{"compound": "low-density amorphous structure of InGaZnO4 at 5.24 grams per cubic centimetre", "system": "In atom (bonded to 5 O; 2.74 Å from the defect) at interstitial H (charge +1; as a hydroxyl; nearest metals Zn at 2.5 Å, In at 2.7 Å, Ga at 3.2 Å, Ga at 3.4 Å and Zn at 3.5 Å)", "method": "HSE06 on r²SCAN geometries", "remark": "such values missed their lab check, which had only other elements; a learned potential made the glass", "indium-115 quadrupolar coupling C_Q [MHz]": 308}